DFT results

crystal, space group, case, method, remark, result
Si dangling bond (backed by two C and one N) with an added Cl near the nitrided SiO2/4H-SiC(11-20) interface, -, 0.7 Å on the 4H-SiC side of interface 2, HISS, "one site in one model; the site was built around H, so may be tight; a lower structure may be missing; not checked against measurements", "passivation reaction energy referenced to Cl2 molecules, with the Fermi level at midgap of 4H-SiC (negative = exothermic) -2.77 eV; energy of passivation by HCl with release of 1/2 H2 (exothermic if negative), Fermi level at mid-gap of 4H-SiC -1.75 eV"
P on Mo's site in free-standing monolayer 2H-MoS2, -, -, r2SCAN+rVV10, -, q at E_F = E_VBM + E_g/2 0.00 e
rhombohedral barium titanate, R3m, carbon interstitial, HSE06, a lower state may be missing; the host's gap is unsure; this method missed its lab check, (-1/+2) level's depth below the conduction band minimum 0.85 eV; (-2/-1) level's depth below the conduction band minimum 0.46 eV
TiC (titanium carbide), Fm-3m, calcium replacing titanium, PBEsol on r2SCAN geometries, not checked against measurements, "Ca impurity formation energy, referenced to bulk Ca and bulk Ti 5.63 eV"
m-hafnium oxide, -, "tungsten replacing hafnium complexed with scandium replacing hafnium, charge 0, spin 1/2, about C1 symmetry, nucleus: Hf with 7 O at 2.04 to 2.23 Å, 3.42 Å from the atom with the most spin", HSE06, -, spin-up minus spin-down electron count in the atom's Voronoi cell 0.005 electrons; s-projected spin magnetization within the atom's PAW sphere 0.001 electrons; p-orbital spin population in the atom's PAW sphere 0.001 electrons; atomic d spin population ρ_d (PAW sphere) 0.004 electrons
bare (110) face of GaAs, -, "C atom (bonded to 3 F and C; C-F 1.33 to 1.36 Å, C-C 1.53 Å) of intact adsorbed hexafluoroacetylacetone (enol), adsorption density 0.74 nm⁻²", r2SCAN ΔSCF on r2SCAN+rVV10 geometries, "not checked against measurements; less sure, as electrons probably drifted into a level that the hole pulls down", "C 1s core-level shift (CLS) referenced to C in gas-phase hfacH bound to 3 F and C with bond lengths to heavy atoms of 1.34, 1.34, 1.34 and 1.52 Å -2.34 eV; final-state (screening) part of the C 1s shift (relative to C bonded to 3 F and C in gaseous Hhfac, 1.34, 1.34, 1.34 and 1.52 Å from its heavy neighbours) -1.84 eV"
amorphous InGaZnO_x (In/Ga/Zn molar ratio 1/2/1), -, "Zn atom (bonded to 5 O; to 4 O without the defect; 2.57 Å from the defect) at interstitial H (charge -1; as a hydroxyl; nearest metals Zn at 2.3 Å, Zn at 2.4 Å, Zn at 2.6 Å, Ga at 2.8 Å and Ga at 3.5 Å)", r2SCAN, "not checked against measurements; a learned potential made the glass; metals trap two of the electrons, and in HSE06 such forms are almost never as stable as charge +1; includes a lasting rearrangement of the glass; without the cell's charged background, about 0.2 eV higher per unit of positive charge; with the core hole its sign may differ", initial-state Zn 1s core-level shift (CLS) from the mean Zn binding energy in the defect-free film -0.25 eV; initial-state ΔBE(Zn 1s) vs. the same atom without the defect 0.12 eV
Mo(110) (clean surface), -, "surface Mo atom (bonded to 10 Mo, and to O of the adsorbate; 0.2 Å above the adsorbate-free surface's top heavy atom) beside intact adsorbed Hf(MeCp)2Me(OMe), adsorption density 0.65 nm⁻²", r2SCAN on r2SCAN+rVV10 geometries, "partly dissociated, with a bond stretched by over 18%; at best metastable, as a reacted form is lower", "Bader atomic charge q(Mo) in the electronic ground state 0.25 e; final-state partial charge on Mo from Bader analysis, including the charge of the core hole -0.19 e"
ZrN (zirconium nitride), Fm-3m, "[1-10] shear on (110) at fixed hydrostatic p = 8 GPa, other σ_ij relaxed, σ and ε taken with respect to the unsheared state at p", PBEsol, -, shear stress based on instantaneous area at a shear strain γ of 1.4% 3.63 GPa; shear stress based on instantaneous area at a shear strain γ of 3.5% 9.11 GPa; shear stress based on instantaneous area at a shear strain γ of 7% 18.0 GPa; shear stress based on instantaneous area at a shear strain γ of 10.5% 25.6 GPa
amorphous SiO2 capped with amorphous Al2O3, -, O atom (bonded to 3 Al at 1.75 to 1.88 Å; 4.2 Å from the defect's centre; 5.3 Å into the amorphous Al2O3 from the other interface) at interstitial H (charge +1; 5.1 Å into the amorphous Al2O3 from the interface) in a stack, r2SCAN ΔSCF on HSE06 geometries, atoms' shifts narrowly missed their lab check; one small model of the interface; includes a wider rearrangement of the stack, O 1s CLS vs. the same atom with the defect absent 0.41 eV
cubic lanthanum oxide, Ia-3, "phosphorus replacing lanthanum, lattice site of multiplicity 8 and Wyckoff letter a, bonded to 6 O, bond lengths averaging 2.45 Å", DD-RSH-CAM, a further charge may be stable, maximum stable charge state 2 e; lowest stable charge state q 0.00 e
zircon-type hafnium silicate, -, "hafnium vacancy defect complexed with fluorine replacing oxygen, charge 0, spin 1/2, about C1 symmetry, nucleus: Hf with 8 O at 1.97 to 2.39 Å, 2.39 Å from the atom with the most spin", r2SCAN on HSE06 geometries, this charge is never the stable one; the isotropic part lacks core polarization, isotropic hyperfine coupling constant of ¹⁷⁷Hf -11.0 MHz; ¹⁷⁷Hf dipolar HFC A_dip (A∥ = A_iso + 2A_dip) -0.49 MHz
rock salt AlN with B on 4.17% of the cation sites and Gd on 4.17% of the cation sites, -, "stress-free, one quasi-random Al44B2Gd2N48 cell", PBEsol, not checked against measurements, a-axis lattice constant 4.109 angstrom
gallium at the (10-11)[1-210] symmetric tilt grain boundary in hcp ruthenium, -, "Ru substitutional site, 1.9 Å off the boundary plane, 1 solute/0.66 nm²", r2SCAN, this method missed its lab check, energy change on moving the solute from a substitutional site in bulk Ru to the segregation site -0.16 eV
"Si0.5Ge0.5(100)-p(2×2) (clean, asymmetric-dimer model)", -, "surface Ge atom (bonded to 3 Si, and to Si of the adsorbate; 0.4 Å below the adsorbate-free surface's top heavy atom) beside reacted SiH2Cl2 (split into ClH2Si (on Ge) and Cl (on Si)), adsorption density 0.82 nm⁻²", r2SCAN ΔSCF on r2SCAN+rVV10 geometries, "its lab check passed, but had no case like this; one random arrangement of the alloy; a 3p hole stands in for the 3d one; other products may be lower", "Ge 3d5/2 binding energy (referenced to the vacuum level of the adsorbate-free surface, calibrated to one measured line) 34.05 eV; ΔBE(Ge 3d5/2) vs. the substrate peak 0.14 eV; initial-state term of ΔE_B(Ge 3d5/2) relative to the substrate line 0.02 eV; final-state (screening) contribution to the Ge 3d5/2 binding energy shift from the substrate line 0.12 eV"
"Pb adatom on free-standing graphene with a F-passivated six-atom pore (one ring missing), one F on each of the 6 rim atoms", -, -, rev-vdW-DF2 on r2SCAN+rVV10 geometries, the same calculation in r2SCAN+rVV10 missed its lab check; a lower state that displaces an atom of the sheet isn't counted, E_sheet + E_free atom − E_sheet+atom at the most stable site 0.72 eV; energy of the lowest-energy site referenced to the adatom on the pristine sheet -0.25 eV